| Crystal | Space group | Case | Functional | Remark | Calculated band gap [eV] | experiment |
|---|---|---|---|---|---|---|
| Sc₆Te₂S | C2/m | - | DFT-r2SCAN | - | 0.00 | - |
| MnAu₃In | P2₁/m | - | DFT-HSE06 | - | 0.00 | - |
| α-niobium dioxide | I4₁/a | at 1.5 GPa | DFT-PBEsol | - | 0.41 | NbO2 (I41/a) at ambient pressure: band gap 0.88 eV |
| Ba₄Hf₃Se₁₀ | I4/mmm | - | DFT-PBEsol | - | 0.15 | - |
| Au₇Al₃ | C2/m | at the lattice parameters of Pd₇Al₃ | DFT-PBEsol | - | 0.00 | - |
| Co₂PtAl₃ | Cmmm | - | DFT-HSE06 | - | 0.00 | - |
| NbIr | P4/mmm | [001] axis strained uniaxially by -2% | DFT-r2SCAN | - | 0.00 | unstrained NbIr (phase not stated): band gap 0 eV (a metal, no gap) |
| SnGe₄Si₇ | P3m1 | +3% biaxial strain parallel to (0001), zero out-of-plane strain | B1WC | - | 0.60 | - |
| K₃SeO₄F | I4/mcm | - | HSE06@PBE | - | 6.15 | - |
| Ca₂BiNbO₆ | C2/m | [010] axis strained uniaxially by -3% | DD-r2SCANH | - | 3.34 | - |
| silver metasilicate (Ag₂SiO₃) | P2₁2₁2₁ | -0.75% equibiaxial strain in (001) | DFT-HSE06 | - | 2.02 | - |
| Ti₈Al₄CN₃ | P-3m1 | [1-100] axis strained uniaxially by -2% | optB86b-vdW | - | 0.00 | - |
| LaMnSbO6 | P312 | - | PBEsol+SOC | - | 1.46 | - |
| Na₂CuAsO₄ | P1 | - | B1WC | - | 1.94 | - |
| PbGeGa2F10 | C2 | - | DFT-HSE06 | - | 5.26 | - |
| Ni₄Cu₅ | I4/mmm | - | DFT-HSE06 | - | 0.00 | - |
| Ba2BiBr | R-3m | - | evGW0@r2SCAN | - | 1.81 | - |
| Li₂PbSnS₂Se₂ | P2 | +0.75% equibiaxial strain in (001) | TASK | - | 2.82 | - |
| C₁₆H₂₂O₈ | P-1 | at 2 GPa | HSE06+D3(BJ) | doubtful: the cell isn't fully relaxed | 3.85 | - |
| HfSnS₄ | C2/m | - | DFT (LDA) | - | 0.00 | - |
| Co₅CuAl₄ | P4/mmm | at 10 GPa | rVV10 | - | 0.00 | - |
| ZrTi₅AlP₂ | Amm2 | - | PBEsol+DMFT | - | 0.00 | - |
| Zr₂PdSi₂ | Immm | uniaxial strain ∥ [010]: +3%, transverse dimensions constant | DFT-PBEsol | - | 0.00 | - |
| N-Nb2O5 | C2/m | +3% biaxial strain in the (100) plane, other dimensions held | r2SCAN+rVV10 | - | 2.02 | unstrained Nb2O5 (amorphous): band gap 3.4 eV |